crystal & symmetry & case & functional & remark & E$_{f}$ [eV] \\
\hline
Y5Sc3Sb8 & R-3m & neutral Sc-on-Y antisite (site 2 of 3), 32-atom cell, from the pure elements & r2SCAN+SOC & doubtful: it includes the strain energy of another functional's geometry & 0.5 \\